Simulation summary

We ran r2SCAN on a dilute Pd dopant in Co<sub>6</sub>Ge<sub>2</sub>Si (Amm2) and found that its Pd solution enthalpy is -0.26 eV, its enthalpy of solution of Pd at saturation is 0.42 eV and its misfit volume of Pd is 5.6 Å3.
When La<sub>2</sub>Cu<sub>2</sub>In (P4/mbm) is calculated with r2SCAN, the E<sub>form</sub> is -0.4 eV atom⁻¹.
When Bi2MgO6 (P42/mnm) is calculated with r2SCAN+U+rVV10, the modulus of rigidity is 70 GPa and the Young modulus is 181 GPa.
We ran r2SCAN on Ba<sub>2</sub>NpNbO<sub>6</sub>(010) surface (C2/m) and found that its work function φ is 3.1 eV.
When RbGeI<sub>3</sub> (Pm-3m) is calculated with r2SCAN+rVV10, the density is 4.47 g/cc, the signed distance to the hull of all other phases (positive above) is 41 meV per atom and the E<sub>coh</sub> is 2.70 eV atom⁻¹.
When the (001) surface of Y2Cu2Zn (Immm) is calculated with RPBE, the E<sub>ads</sub>(H) from RPBE is -0.49 eV, the E<sub>ads</sub> of OH (RPBE) is -2.11 eV and the energy of adsorption of H minus that of OH using the Hammer–Hansen–Nørskov revised PBE (RPBE) functional is 1.62 eV.
We ran r2SCAN on In<sub>2</sub>Ga<sub>3</sub>P<sub>3</sub>S<sub>3</sub> (Pmm2) and found that its net magnetic moment μ is 0.0 μB/atom.
When SrCu<sub>2</sub>O<sub>4</sub> (I4<sub>1</sub>/a) is calculated with r2SCAN, the density is 5.52 g/cc, the signed distance to the hull of all other phases (positive above) is -90 meV per atom and the E<sub>coh</sub> is 4.46 eV atom⁻¹.
When Li<sub>2</sub>PdSb (Fm-3m) is calculated with r2SCAN+rVV10, the calculated E<sub>g</sub> is 0.0 eV.
We ran r2SCAN on the LiNO3(10-14) surface (R-3c) and found that its valence band maximum below the vacuum level is 7.3 eV.
We ran r2SCAN on LaIn<sub>3</sub> (Pm-3m) (ISPIN = 1) and found that its V/N is 27 Å³/atom.
When a dilute Ag solute in Cu3Sn (P63/mmc) is calculated with r2SCAN, the solution energy of Ag on the Cu site is 0.40 eV, the Cu-site substitutional solution enthalpy of Ag at solute saturation is 0.40 eV, the relaxation volume of Ag on the Cu site is 6.5 Å3 and the Ag–vacancy binding energy for Ag on the Cu site is 0.12 eV.
When AgNb<sub>3</sub>O<sub>8</sub> (Ibam) is calculated with r2SCAN, the modulus of rigidity is 53 GPa and the Young modulus is 145 GPa.
We ran r2SCAN on boron at an interstitial site in Y<sub>4</sub>C<sub>7</sub> (P2<sub>1</sub>/c) (remark: may include the filling of a band) and found that its B–host binding energy for a single guest atom is -1.31 eV.
When the (001) surface of Zr2SiAs3 (P-4m2) is calculated with r2SCAN, the γ<sub>surf</sub> is 0.8 J/m^2.
When InGaTe(10-2) surface (P2<sub>1</sub>/m) is calculated with r2SCAN, the γ<sub>surf</sub> is 0.2 J/m^2.
When Li<sub>2</sub>ZnF<sub>4</sub>(11-1) surface (C2/m) is calculated with r2SCAN, the γ<sub>surf</sub> is 0.5 J/m^2.
When Cs<sub>3</sub>GaSe<sub>3</sub> (P2<sub>1</sub>/c) is calculated with r2SCAN, the net magnetic moment μ is 0.0 μB/atom.
When Ca2CdTe3 (Pnma) is calculated with HSE06, the calculated E<sub>g</sub> is 2.3 eV.
When ordered Sc<sub>0.9375</sub>In<sub>0.0625</sub>WN<sub>3</sub> (R3) is calculated with r2SCANh, the net magnetic moment μ is 0.0 μB/atom.
We ran the study of adsorption in HSE06+D4 (starting from r2SCAN+rVV10's structures) on Ge<sub>5</sub>Te<sub>6</sub>(0001) surface (R-3m) and found that its HSE06-D4 adsorption energy of CO is -0.07 eV.
We ran r2SCAN on Ca2SnO4 (Pbam) and found that its effective mass of electrons is 0.40 mₑ.
We ran r2SCAN+rVV10 on MnSI (Pmmn) and found that its sliding barrier ΔE<sub>slide</sub> is 3.84 meV/Å² and its interlayer sliding barrier (at the harder gap if there are two) is 3.84 meV/Å².
When HoThCo<sub>4</sub> (Pmmm) is calculated with r2SCAN, the modulus of rigidity is 38 GPa and the Young modulus is 103 GPa.